Calculated properties

According to r2SCAN on HSE06 geometries, Ca in an interstitial position (Ca_i) in Si (charge +1, spin 1/2, about C3v symmetry, nucleus: Si with 4 Si at 2.35 to 2.36 Å, 8.07 Å from the atom with the most spin, mean of 6 alike) (remark: probably depends on the cell's size) has a spin-up minus spin-down electron count in the atom's Voronoi cell of 0.004 electrons.